First-principles data

Task: estimate the PBE+D3 result for an isolated sheet of monoclinic arsenic triselenide [P21/c, no. 14] (1 layer).
Answer: formation energy 0.0 eV per atom

Task: estimate the PBE+D3(BJ) result for an isolated sheet of hexagonal WSeTe [P63mc, no. 186] (3 layers) (remark: doubtful).
Answer: electron affinity 3.2 eV

Task: estimate the DFT (LDA) result for a N_i^{0} center in trigonal Ta6CN2 [P312, no. 149] (27-atom cell, from the pure elements).
Answer: formation energy -1.1 eV

Q: What does DFT-PBEsol give for a Hf_Nb center in monoclinic ordered Ta0.5Nb0.5As0.5P0.5 [Pc, no. 7] (1 in 8)?
A: The theoretical gap between filled and empty levels is 0.000 eV.